Computed values

Within DFT (r2SCAN), the CaRhBi(100) surface in Pnma (3.6 Å thick layer) is found to have an electron affinity (EA) of 3.3 eV.
A free-standing 2D crystal of ScIn₂Se₄ in R3̄m (1-layer) was studied in DFT (LDA), where its density of states within about 0.2 eV of the Fermi energy equals 0.526 states/eV per atom.
A neutral v_As center (site 7 of 7) in ordered Ga₀.₃₇₅Al₀.₆₂₅P₀.₁₂₅As₀.₈₇₅ in Pm (32 atoms per supercell, pure elements as reference) was studied in hybrid DFT (HSE06) (remark: doubtful: it includes the strain energy of another functional's geometry), where its formation energy equals 4.3 eV.
Within DFT (r2SCAN), a neutral Sr interstitial in SrCaTi2N4 in P4mm (32-atom cell) is found to have a displacement d_max of the most displaced host atom of 2.154 Å.
Within DFT (PBEsol), a neutral Zn_Ti center (site 3 of 3) in Ti₅Ir₆Zn in C2/m (24 atoms per supercell, pure elements as reference) is found to have a formation energy of 0.4 eV.
the BaCuGa₂(001) surface in Cmcm (3.5 Å thick layer) was studied in EV93, where its density of states within about 0.2 eV of the Fermi energy equals 0.945 states/eV per atom.
The (010) surface of Mg3SSe2 in Cc (12.4 Å film) was studied in N12-SX, where its electron affinity (EA) equals 2.6 eV.
A (110)-oriented slab of Fe₅CoNi₄ (film thickness ca. 8 Å, Miller indices {310} in the underlying tetragonal lattice, Pt substitution at the outermost Fe positions) was studied in rev-vdW-DF2, where its net magnetic moment μ equals 1.6 Bohr magnetons per atom.
Within hybrid DFT (HSE06), the (100) surface of Ba5O4 in I4/m (8.7 Å film) (remark: doubtful: it includes the strain energy of another functional's geometry) is found to have a surface energy γ of 0.2 J m⁻².
A neutral Hᵢ center in ordered In₀.₆₂₅Ga₀.₃₇₅Te in I4/mmm (32 atoms per supercell, pure elements as reference) was studied in DFT (PBEsol), where its formation energy equals 0.5 eV.
Within HSEsol, RhAg₈ in I4/mmm is found to have a density of states within about 0.4 eV of the Fermi energy of 0.329 states/eV per atom.
B1 CdO was studied in HISS, where its density of states within about 0.4 eV of the Fermi energy equals 0.000 states/eV per atom.
the KCaBrI₂(100) surface in P2₁/m (17.5 Å thick layer) was studied in HISS+SOC (remark: doubtful: it includes the strain energy of another functional's geometry), where its surface energy γ equals 0.2 J m⁻².
the Au₄InSnSb₂(100) surface in I4/mmm (11.3 Å thick layer) was studied in MS-B86bl, where its calculated VBM–CBM gap equals 0.0 eV.
Within r2SCAN+SOC, Ag substituting for Mg in MgPtCu4 in F-43m (1 in 4) is found to have a density of states within about 0.4 eV of the Fermi energy of 0.348 states/eV per atom.
A Te_As center (site 2 of 2) in B₃N₂As in P3m1 (1 out of 8) was studied in GAM (remark: doubtful), where its density of states within about 0.4 eV of the Fermi energy equals 0.166 states/eV per atom.
Within SG4, the ordered Ta₀.₈Nb₀.₂W(101) surface in P4/mmm (9.4 Å thick layer) (remark: doubtful: it includes the strain energy of another functional's geometry) is found to have a surface energy γ of 3.8 J m⁻².
the Y₃PTe₂(101̄0) surface in P3̄m1 (14.3 Å thick layer) was studied in hybrid DFT (HSE06) (remark: doubtful: it includes the strain energy of another functional's geometry), where its surface energy γ equals 1.1 J m⁻².
A Re_Mn center in pyrochlore Sc₂Mn₂O₇ (1 out of 8) was studied in r2SCANh, where its calculated widest gap in the density of states around EF equals 0.933 eV, its calculated highest occupied to lowest unoccupied eigenvalue gap equals 0.933 eV, its total spin moment ms of the cell equals 24 μB and its highest spin magnetic moment among all atomic sites equals 2.802 μB.
Within DFT (r2SCAN), a Hg_Al center in LiAlSi₂O₆ in C222 (1 out of 4) is found to have a total spin moment ms of the cell of 1 μB and a highest spin magnetic moment among all atomic sites of 0.218 μB.
Within DFT (r2SCAN), the RuPtNi₂Al₄(110) surface in P4mm (6.4 Å thick layer) is found to have a surface energy γ of 1.7 J m⁻².
Within DFT (r2SCAN), the (100) surface of LaRhPF in P4/nmm (7.8 Å film) is found to have an avg. NN distance rNN of 2.373 Å, a z_max − z_min of the slab's atomic positions of 6.569 Å and a minimum atomic pair distance r_min of 2.216 Å.
Within hybrid DFT (HSE06), the ordered In₂S₁.₅Se₁.₅(100) surface in C2 (14.7 Å thick layer) is found to have an ionization energy of 6.4 eV.
Within DFT (r2SCAN), a Bi_Ti center (site 2 of 2) in Ti₃NTe in Cmcm (1 out of 18) is found to have a substitution energy E_sub of 3.8 eV.
Within DFT (PBEsol), the Zr₂C(112̄0) surface in R3̄m (5.0 Å thick layer) is found to have a density of states within about 0.2 eV of the Fermi energy of 1.020 states/eV per atom.
A neutral v_Nb center (site 1 of 2) in Nb₆C₃N in R3 (supercell size: 40 atoms) was studied in r2SCAN+D3(BJ), where its density of states within about 0.4 eV of the Fermi energy equals 0.427 states/eV per atom.
The (110) surface of Ti2Ni2AlBi in I-42d (8.3 Å film) was studied in DFT (PBEsol), where its work function Φ equals 4.1 eV.
Within hybrid DFT (HSE06), ordered NiGa₀.₈Al₀.₂ in P4/mmm (remark: doubtful: it includes the strain energy of another functional's geometry) is found to have an enthalpy of formation of -0.5 eV per atom.
Hf₂GaN in R3m was studied in hybrid DFT (HSE06), where its density of states within about 0.2 eV of the Fermi energy equals 0.267 states/eV per atom and its mean carrier speed at the Fermi energy equals 6.714 10⁵ m/s.
ordered Mg₀.₅Zn₀.₅S₀.₈₇₅Se₀.₁₂₅ in P3m1 was studied in PBEsol0, where its calculated widest gap in the density of states around EF equals 3.757 eV and its calculated highest occupied to lowest unoccupied eigenvalue gap equals 3.757 eV.
Within PBEsol+DMFT, Ni2Cu4SnSb7 in Pm is found to have a largest lasting magnetic moment of any d shell in the paramagnetic regime of 0.061 μB, a largest instantaneous d-shell moment m_inst of 0.957 μB and a mass enhancement m*/m of 1.078.
A La_Ba center (10-fold site) in Ba₃Cr₂O₈ in R3̄m (1 out of 6) was studied in DFT (PBEsol), where its density of states within about 0.4 eV of the Fermi energy equals 0.387 states/eV per atom, its spin polarisation near the Fermi level equals 99.03 %, its total spin moment ms of the cell equals 5 μB and its highest spin magnetic moment among all atomic sites equals 1.096 μB.